First-principles data

Within HSE06 hybrid DFT, NaTl2CrF6 (sodium thallium chromium fluoride) (space group Fm-3m) is found to have a calculated energy band gap of 4.73 eV. intermetallic Hf4PdPt (space group P4/mmm) was studied in r2SCAN meta-GGA, where its Hf–Pt nearest-neighbor distance equals 2.86 Å and its Hf–Pd nearest-neighbor distance equals 2.88 Å. Within HSE06 hybrid DFT, Cs2Bi2PuS6 (cesium bismuth plutonium sulfide) (space group C2/m) is found to have a calculated energy band gap of 1.55 eV. C3H8N2S2 (space group P2_1/c) was studied in r2SCAN + spin-orbit coupling, where its electronic band gap at the r2SCAN+SOC level equals 3.02 eV.